Computed values

Compound	Space group	Method	Remark	Transverse speed of sound in a polycrystal [km/s]	Elastic Debye temperature [K]
Ni5Pd3Au6Al2	C2	EAM (force field)	-	1.758	240.4
CoNi3B4	Cm, #8	MACE-MPA-0 (machine-learned potential)	-	3.901	652.3
MnPdPt4	C2/m, #12	PET-OMat-S (machine-learned potential)	not the ground state	1.802	242.8
GaAl3As2PBi	Cm, #8	GFN1-xTB (tight binding)	-	2.202	249.8
BaSr3O3	R3m, #160	DFT (r2SCAN)	-	1.746	193.4
Ag2HgGeTeS3	P1, #1	PET-OMAD-S (machine-learned potential)	-	1.461	167.9
ordered Pb4SnSe3Te1.5S0.5	Pm, #6	PET-OMAD-S (machine-learned potential)	-	1.676	180.9
ZrTi2Fe2Cu	I4mm	EAM (force field)	-	2.708	369.8
Fe4Ni3Pt	I4/mmm, #139	EAM (force field)	-	2.153	320.3
ordered Li2TlI0.5Cl2.5	I-42m, #121	DFT (PBEsol)	-	1.388	160.5
ordered Ga0.8Al0.2Sb	I-4, #82	DFT (PBEsol)	-	2.415	261.0
CoIrAl2O8	Immm	DFT (PBEsol)	doubtful	4.232	667.9
ZrTi4Pt	Cmmm	EAM (force field)	doubtful: it relaxed to a cell whose proportions differ from the given one's by over 8%	2.081	265.8
NiPt2AgCu4	Pmm2, #25	SevenNet-l3i5 (machine-learned potential)	-	1.961	276.4
MgCdTaPd9	I4/mmm, #139	MACE-MPA-0 (machine-learned potential)	-	2.305	305.0
ordered Co3Si1.5Ge0.5	Cm, #8	MACE-MPA-0 (machine-learned potential)	-	3.351	489.0
Hf6Ti6Al3In	Fmm2	PET-OMAD-S (machine-learned potential)	-	2.442	306.6
Hf4Mn2Fe5Co	C2/m	MACE-MPA-0 (machine-learned potential)	-	2.414	332.4
Cd2HgO3	Cc	SevenNet-0+D3(BJ) (machine-learned potential)	-	1.884	260.3
Ga5AlP4Sb2	Cm, #8	PET-MAD-S 1.6 (machine-learned potential)	-	2.975	345.5
NiCuF6	R-3, #148	DFT (PBEsol)	-	2.766	408.2
Mn2ZnAl	P4/mmm, #123	DFT (r2SCAN)	-	3.280	452.4
ordered SrCaMg0.5Cd0.5P2	Cm, #8	PET-OMat-S (machine-learned potential)	-	2.936	330.0
Ti6TlSnC2	Fm-3m, #225	MACE-MPA-0 (machine-learned potential)	-	3.311	443.7
Ag10CuAu3	Pm, #6	PET-OMat-S (machine-learned potential)	-	1.354	175.9
Pb2Ti3O8	C2/m, #12	DFT (PBEsol)	-	2.501	349.7
Fe3Co5	I4/mmm, #139	MEAM (force field)	doubtful: it relaxed to a cell whose proportions differ from the given one's by over 8%	3.128	463.0
In4Al2P3SbAs2	R3, #146	PET-OMAD-S (machine-learned potential)	-	2.408	271.2
ordered CaSnSe1.5S0.5	I4/mmm, #139	PET-MAD-S 1.6+D3(BJ) (machine-learned potential)	-	2.516	282.6
W2Mo8AlNi	P-1, #2	SevenNet-l3i5 (machine-learned potential)	-	2.185	294.7
Ca4Ru4BC3	I4mm, #107	DFT (PBEsol)	-	2.981	369.4
In2Ga6As2Bi5Sb	Fmm2	PET-OMAD-S (machine-learned potential)	-	1.679	179.4